Computed values

Compound	Space group	System	Functional	Electronic dielectric constant supplied to AMSET
TaTiKO5	Pnma	temperature: 300, bands: hse06, carriers: holes, doping: 19	perturbation theory (r2SCAN)	3.9
La3BiO7	Cmcm	temperature: 900, bands: hse06, carriers: electrons, doping: 19	perturbation theory (r2SCAN)	4.6